α-cristobalite SiO2(101) with 4.9 Si-H per nm², etch step (*O)3SiH + H2O(g) → (*O)3Si(OH) + H2(g) (H2O replacing H), simulation cell of 1.63 nm² | HSE06-D3(BJ)//r2SCAN+rVV10 with a ωB97M-V cluster correction (remark: not checked against measurements) | energy of adsorption before reaction (negative = favourable) -0.19 eV | reaction energy from separated reactants to separated products -1.01 eV | E(adsorbed products) − E(separated reactants) -1.08 eV | E_des of the gaseous product 0.07 eV
Si(110), with one H on each top Si atom, etch step (*Si)(*SiH)2SiH + HF(g) → (*Si)(*SiH)SiHF + *SiH2 (HF breaking the Si-Si chain bond), 1.25 nm² cell | HSE06-D3(BJ)//r2SCAN+rVV10 with a ωB97M-V cluster correction (remark: not checked against measurements) | energy of adsorption before reaction (negative = favourable) -0.13 eV | product energy minus the sum of the isolated reactant energies -0.31 eV